Computed values

crystal; space group; case; method; remark; step-edge dipole p_step per unit cell along the step (positive if the work function drops) [D]
nickel disilicide; -; {100}-microfaceted close-packed step (A step) on the (111) surface, CaF2-type, no reconstruction, vicinal (335) with 12.1 Å wide terraces ending in a complete Si-Ni-Si trilayer, step one trilayer high, 2nd-lowest-energy edge (PBEsol, mid-range μ), minimum edge CN = 5 on Si, +1 Si per period vs. bulk plus terraces; LDA on rescaled PBEsol geometries; "rough, as it depends on the slab's thickness; such dipoles came out smaller than the few measured ones"; -0.100
ruthenium; P63/mmc; loosely packed step along the [1-100] direction on the (0001) facet, vicinal (1 1 -2 11), 7.4 Å terraces, step height 1 ML, no reconstruction, avg. of 2 alternating steps; LDA on rescaled PBEsol geometries; such dipoles came out smaller than the few measured ones; 0.396
iridium; Fm-3m; loosely packed step along the [11-2] direction on the (111) facet, one atomic layer in height, derived from (132) without reconstruction, steps separated by terraces of width 5.4 Å; RPBE on rescaled PBEsol geometries; such dipoles came out smaller than the few measured ones; 0.325
molybdenum disilicide; -; ledge along [1-10] on the (110)-oriented surface, C11b structure, unreconstructed, one layer high, from the vicinal (2 2 -1) surface with terraces 15.6 Å wide, second lowest-energy edge termination in PBEsol at midway chemical potentials, whose least coordinated atom is Si with 5 neighbours, stoichiometric; RPBE on rescaled PBEsol geometries; such dipoles came out smaller than the few measured ones; -0.259
NiAl; Pm-3m; step along [010] on the Al-ended (100) surface, unreconstructed, one layer high, from the vicinal (401) surface with terraces 11.4 Å wide, lowest-energy edge termination in PBEsol at midway chemical potentials, whose least coordinated atom is Al with 8 neighbours, with 0.5 fewer Al atoms per period than the crystal and its terraces would have; RPBE on rescaled PBEsol geometries; such dipoles came out smaller than the few measured ones; -0.141
Al3Sc; -; open step along [11-2] on the (111) surface, L12 structure, unreconstructed, one layer high, from the vicinal (132) surface with terraces 5.8 Å wide, lowest-energy edge termination in PBEsol at midway chemical potentials, whose least coordinated atom is Sc with 6 neighbours, with 0.33 more Sc atoms per period than the crystal and its terraces would have; LDA on rescaled PBEsol geometries; such dipoles came out smaller than the few measured ones; 1.308
TiN; Fm-3m; A step (close-packed, with a square microfacet) on the N-ended (111) surface, unreconstructed, one layer high, from the vicinal (223) surface with terraces 12.0 Å wide, second lowest-energy edge termination in PBEsol at midway chemical potentials, whose least coordinated atom is Ti with 3 neighbours, with 1.3 fewer N atoms per period than the crystal and its terraces would have; PBEsol; such dipoles came out smaller than the few measured ones; 2.105
tungsten disilicide; -; ledge along [1-10] on the (110)-oriented surface, C11b structure, unreconstructed, one layer high, from the vicinal (3 3 -2) surface with terraces 11.7 Å wide, lowest-energy edge termination in PBEsol at midway chemical potentials, whose least coordinated atom is Si with 5 neighbours, with 1 more Si atom per period than the crystal and its terraces would have; LDA on rescaled PBEsol geometries; "rough, as it depends on the slab's thickness; such dipoles came out smaller than the few measured ones"; -0.004
molybdenum; Im-3m; ledge along [1-11] on the (110)-oriented surface, one atomic layer in height, derived from (6 5 -1) without reconstruction, steps separated by terraces of width 14.1 Å; r²SCAN+rVV10 on rescaled PBEsol geometries; such dipoles came out smaller than the few measured ones; 0.170
RuAl; Pm-3m; step along [011] on the Al-ended (100) surface, unreconstructed, one layer high, from the vicinal (2 -1 1) surface with terraces 4.2 Å wide, third lowest-energy edge termination in PBEsol at midway chemical potentials, whose least coordinated atom is Ru with 8 neighbours, with 1 fewer Al atom per period than the crystal and its terraces would have; RPBE on rescaled PBEsol geometries; such dipoles came out smaller than the few measured ones; -0.770
rhodium metal; Fm-3m; {100}-microfaceted close-packed step (A step) on the (111) surface, one atomic layer in height, derived from (223) without reconstruction, steps separated by terraces of width 10.8 Å; PBEsol; such dipoles came out smaller than the few measured ones; 0.151
copper; Fm-3m; B step edge (close-packed, triangular microfacet) on the (111) face, one atomic layer in height, derived from (331) without reconstruction, steps separated by terraces of width 5.1 Å; RPBE on rescaled PBEsol geometries; such dipoles came out smaller than the few measured ones; 0.128
cobalt; P63/mmc; alternating A- and B-type close-packed steps on the (0001) surface, vicinal (01-16), 6.4 Å terraces, step height 1 ML, no reconstruction, avg. of 2 alternating steps; LDA on rescaled PBEsol geometries; such dipoles came out smaller than the few measured ones; 0.175